Computed values

When the reaction [C5H9O2]* + Ru(tmm)(CO)3 → [C5H9O2]Ru(tmm)(CO)2* + CO (Ru(tmm)(CO)3 = tricarbonyl(trimethylenemethane)ruthenium) at a full inhibitor layer of pivalic acid (bound by tBuCOOH + OH* → C5H9O2* + H2O; 0.7 per nm²) on amorphous SiO$_{2}$ with a methylated surface, used as a model of SiOCH, having 2.8 Si-CH$_{3}$ and 1.4 OH per square nanometer (cell footprint 1.45 nm²) is calculated with rev-vdW-DF2//r²SCAN+rVV10 (remark: not checked against measurements; one patch of a glass that a learned potential made; the slab may have a lower form), the ΔE, separated reactants → adsorbed products is 1.48 eV and the reaction energy from the separated reactants to the separated products is 1.48 eV.
When electron-impact cracking of TaOF$_{3}$ gas to TaOF$_{2}$⁺ + F + 2e⁻ is calculated with ωB97M-V//ωB97X-D3(BJ) (remark: not checked against measurements), the thermodynamic threshold (T = 0 K) is 15.54 eV.
When the exit-channel complex of the gas-phase MoO$_{2}$Br$_{2}$ + H → MoO$_{2}$Br + HBr abstraction (spin-1/2 state) is calculated with ωB97M-V//ωB97X-D3(BJ) (remark: not checked against measurements), the enthalpy relative to the separated reactants at 298 K is -78.8 kJ/mol.
When the gas-phase ion-pair formation e⁻ + SiH(NEt2) → SiH⁻ + NEt2⁺ (rearranged) + e⁻ is calculated with B2GP-PLYP-D3(BJ)//ωB97X-D3(BJ) (remark: not checked against measurements), the thermodynamic threshold (T = 0 K) is 7.96 eV.
When the gas-phase dissociative electron attachment e⁻ + Hthd → (CH3)3CC(O)CHC(OH)C(CH2)(CH3)2 + H⁻ (parent molecule: 2,2,6,6-tetramethyl-3,5-heptanedione (enol)) is calculated with ωB97M-V//ωB97X-D3(BJ) (remark: not checked against measurements), the thermodynamic threshold (T = 0 K) is 3.58 eV.
When ScCu2 (space group I4/mmm) is calculated with TASK (remark: not checked against measurements), the (ρ₀λ)_a, constant mean free path is 13.5 ×10⁻¹⁶ Ω m², the (ρ₀λ)_c, constant mean free path is 16.3 ×10⁻¹⁶ Ω m² and the (ρ₀λ)_avg, average over transport directions, constant mean free path is 14.3 ×10⁻¹⁶ Ω m².
When a pseudomorphic W film on Ir(100) (1 ML coverage) is calculated with r²SCAN+rVV10, the vacuum level relative to the Fermi level is 5.19 eV, the nearest-neighbour distance between first-layer atoms and substrate Ir atoms is 2.70 Å, the Bader charge per atom in the first layer is 0.44 e, the top-layer spin magnetic moment per atom (Hirshfeld, absolute value) is 0.00 μ_B and the top-layer d-band centroid relative to the Fermi energy is -0.15 eV.
When the O atom (of those within 4 Å) whose 1s level changes most at interstitial H (charge -1) in amorphous In-Zn oxide (In:Zn = 1:5) is calculated with LAK ΔSCF on r²SCAN geometries (remark: not checked against measurements; a learned potential made the glass; without the cell's charged background, about 0.2 eV higher per unit of positive charge; most sites probably have a lower form), the average O 1s binding energy shift of 8 sites with respect to the O average in the defect-free film is -0.14 eV, the O 1s chemical shift with respect to the average O 1s binding energy in the defect-free film, lowest of 8 sites is -0.51 eV and the O 1s chemical shift with respect to the average O 1s binding energy in the defect-free film, highest of 8 sites is 0.40 eV.
When the gas-phase dissociation LaCl3(SMe2)⁻ → LaCl2(SMe2) + Cl⁻ is calculated with ωB97M-V//ωB97X-D3(BJ) (remark: not checked against measurements), the ΔE of dissociation at 0 K is 2.82 eV.
We ran HISS on Sb on Si's site next to interstitial N in diamond cubic Si (space group Fd-3m) (net spin 1 μB at charge +1 and 0 μB at charge 0) (remark: such barriers missed their lab check, and real ones can be far lower) and found that its hole capture barrier from Marcus theory (initial charge state 0) is 0.00 eV.
We ran collision-limit rate theory on CCSD(T)//ωB97X-D3(BJ) on the gas-phase formation of Al(NH$_{2}$NH)F$_{2}$ and HF from AlF$_{3}$ and N$_{2}$H$_{4}$ by protonolysis (remark: the same calculation in ωB97M-V missed its lab check on rates; no saddle was found, and the real rate may be far lower; the pair may be trapped as a complex) and found that its upper bound on log10(k$_{∞}$/cm³ molecule⁻¹ s⁻¹) at 100 °C is -19.0, its upper bound on log10(k$_{∞}$/cm³ molecule⁻¹ s⁻¹) at 200 °C is -16.9, its upper bound on log10(k$_{∞}$/cm³ molecule⁻¹ s⁻¹) at 300 °C is -15.6 and its upper bound on log10(k$_{∞}$/cm³ molecule⁻¹ s⁻¹) at 400 °C is -14.6.
We ran ωB97M-V/SMD//B3LYP-D4 on the aqueous cleavage of the Si-Ge bond of Si(GeH3)(OH)2-GeH3 (a cluster model of SiGe) by HF2⁻ (no further explicit waters, etchant at 1 mol/L, associative path) (remark: this method missed its lab check; with so few waters the separated reactants lie too high, so the etchant seems too reactive) and found that its relative electronic energy of the pre-reactive complex (separated reactants set to zero) is -47.4 kJ/mol, its electronic energy of the Si–F bond-forming first transition state with respect to the separated reactants is -14.1 kJ/mol, its electronic energy of the first intermediate (adduct) relative to the separated reactants is -36.5 kJ/mol, its electronic energy of the second transition state (Si–Ge bond breaking) with respect to the isolated reactants is -25.7 kJ/mol, its electronic energy of the post-cleavage intermediate Int2 (new ligand on the central atom) relative to the separated-reactant asymptote is -27.0 kJ/mol and its electronic energy of the third transition state (2 hydrogen transfers) with respect to the isolated reactants is -19.9 kJ/mol.
When the 180° domain boundary on (10$\bar{1}$0) in wurtzite SiC (IDB* model of the zigzag inversion domain boundary, ε$_{11}$ = ε$_{22}$ = -2% (3 = polar axis)) is calculated with r²SCAN (remark: not checked against measurements), the domain-wall energy is 510.2 mJ/m², the areal energy barrier for rigid domain-wall motion by one step is 1105.2 mJ/m² and the domain-to-domain polarization change, ΔP is 399.5 μC/cm².
We ran HSE06 on r²SCAN geometries on a Ga atom (with a share of the trapped electrons; neighbours O at 1.86, 1.95 and 1.96 Å; H at 1.90 Å; nearest metal Ga at 2.48 Å; 1.52 Å from the defect) at an O vacancy holding one H (charge -1; as H on metal; the missing O was bonded to 3 Ga; nearest metals Ga at 1.5 Å, Ga at 1.7 Å, Ga at 2.1 Å, Ga at 3.2 Å and Ga at 3.4 Å) in non-crystalline Ga-Zn oxide of metal composition Ga:Zn = 5:1 (remark: such values missed their lab check; a learned potential made the glass; metals trap two of the electrons, and in HSE06 such forms are almost never as stable as charge +1; the sign means little, as η is near 1) and found that its ⁷¹Ga quadrupolar coupling constant C_Q is 23.7 MHz and its η$_{Q}$ is 0.93.
When an In atom (bonded to 5 O; 3.21 Å from the defect) at interstitial H (charge +1; as a hydroxyl; nearest metals Zn at 2.7 Å, In at 2.7 Å, In at 2.9 Å, Zn at 3.0 Å and In at 3.2 Å) in non-crystalline In-Zn oxide of metal composition In:Zn = 2:1 is calculated with r²SCAN (remark: not checked against measurements; a learned potential made the glass; without the cell's charged background, about 0.2 eV higher per unit of positive charge; with the core hole its sign may differ), the initial-state indium 1s core-electron binding energy minus its mean value in the film without defects is -0.06 eV and the In 1s binding energy shift in the initial-state approximation, relative to the same atom without the defect is 0.02 eV.
When the reaction SiI3N(CH3)2* → SiI2N(CH3)2* + I* on Si-terminated tetragonal MoSi2(112) is calculated with rev-vdW-DF2, the Si-I separation at the saddle point for the dissociating bond is 2.86 Å, the absolute value of the transition-state imaginary frequency, frozen slab is 52 cm-1, the transition-state net Bader charge of the adsorbate is -0.60 e and the ZPE difference between transition state and initial state is -0.03 eV.
When the reaction Pt(acac)2(g) + SiH3CH3(g) → PtSi(s) + 2 CH3C(O)CHCCH2(g) + HCHO(g) + 2 H2(g) + H2O(g) (acac: acetylacetonate) is calculated with RPBE//rev-vdW-DF2 (remark: this method missed its lab check, putting depositions too far uphill), the ΔE$_{elec}$ of reaction is 2.51 eV, the free energy change of the reaction at 200 °C, 1 bar of each gas is -0.98 eV, the free energy change of the reaction at 300 °C, 1 bar of each gas is -1.61 eV and the free energy change of the reaction at 400 °C, 1 bar of each gas is -2.24 eV.
We ran scalar-relativistic CCSD(T) on the nitrogen–platinum neutral-atom pair in isolation (lowest state found, referenced to the free atoms) (remark: not checked against measurements) and found that its E$_{int}$ at R = 0.5 Å is 833.4 eV, its E$_{int}$ at R = 0.6 Å is 458.4 eV and its E$_{int}$ at R = 0.7 Å is 253.4 eV.
We ran HISS on an extra carbon atom in an interstitial position near the SiO$_{2}$/SiC(1$\bar{1}$00) boundary (4H polytype) (0.2 Å into the 4H-SiC from interface 1, bonded to 1 C + 1 O at charge +2, bonded to 1 C + 1 O + 1 Si at charge -4, Fermi level at the VBM of 4H-SiC, against graphite) (remark: one site in one model; includes a wider rearrangement of the stack; its depth differs with its charge; not checked against measurements) and found that its formation energy of the +2 charge state is -0.55 eV, its formation energy of the -1 charge state is 4.34 eV and its formation energy of the -2 charge state is 8.27 eV.
We ran r²SCAN on an In atom (bonded to 6 O; 3.35 Å from the defect) at an O vacancy (charge +2; the missing O was bonded to 3 In and 1 Ga; nearest metals Ga at 2.1 Å, In at 2.3 Å, In at 2.4 Å, In at 2.5 Å and Zn at 3.1 Å) in glassy InGaZnO$_{4}$ (remark: not checked against measurements; a learned potential made the glass; includes a lasting rearrangement of the glass; without the cell's charged background, about 0.2 eV higher per unit of positive charge; with the core hole its sign may differ) and found that its initial-state indium 1s core-electron binding energy minus its mean value in the film without defects is 0.31 eV and its In 1s binding energy shift in the initial-state approximation, relative to the same atom without the defect is 0.28 eV.
We ran rev-vdW-DF2 on the sublimation Al2(C6H11O)2Cl4(s) → Al2(C6H11O)2Cl4(g) (C6H11O has SMILES [O-]C1CCCCC1) (molecular solid crystallizing in P$\bar{1}$, primitive cell containing 1 formula unit) (remark: this method missed its lab check on differences between like compounds; probably too high, as the crystal has no thermal expansion or disorder) and found that its ΔS$_{sub}$(298 K, 1 bar) is 248 J/(mol K).
We ran r²SCAN on an O atom (bonded to 1 In and 2 Ga; 3.14 Å from the defect) at interstitial H (charge +1; as a hydroxyl; nearest metals Zn at 2.4 Å, In at 2.4 Å, Zn at 2.6 Å, Ga at 2.7 Å and Zn at 2.9 Å) in amorphous InGaZnO_x (In/Ga/Zn molar ratio 2/2/1) (remark: such values missed their lab check; a learned potential made the glass) and found that its C_Q (e²qQ/h) of ¹⁷O is 6.01 MHz and its η$_{Q}$ is 0.39.
When the formation of Co(N(CH$_{3}$)$_{2}$)(CO)$_{3}$ and SiH$_{3}$CH$_{2}$CHCH$_{2}$ from Co(CH$_{2}$CHCH$_{2}$)(CO)$_{3}$ and SiH$_{3}$N(CH$_{3}$)$_{2}$ by gas-phase ligand exchange is calculated with ωB97M-V//ωB97X-D3(BJ), the Eckart tunneling coefficient at the highest-lying TS of the triplet channel at 100 °C is 1, the Eckart tunneling coefficient at the highest-lying TS of the triplet channel at 200 °C is 1, the Eckart tunneling coefficient at the highest-lying TS of the triplet channel at 300 °C is 1 and the Eckart tunneling coefficient at the highest-lying TS of the triplet channel at 400 °C is 1.
When the reaction RuO4 → RuO3* + O* on Mo(110), with half a layer of O in threefold hollows (2×1) (1.12 nm² cell, gas at 10 Pa) is calculated with transition-state theory on rev-vdW-DF2//r²SCAN+rVV10 (remark: this method missed its lab check on sticking probabilities; a higher saddle may lie on the way; includes a rearrangement of the surface; other bonds change too; the adsorbed molecule has a nearly broken bond), the Arrhenius activation energy for reaction from the adsorbed state (250 °C) is 0.40 eV, the log10 of the surface reaction rate constant relative to the adsorbed state, k in s⁻¹, T = 250 °C is 9.5 and the log10 of the forward rate per site in s⁻¹ at 250 °C, ignoring the reverse reaction is 4.3.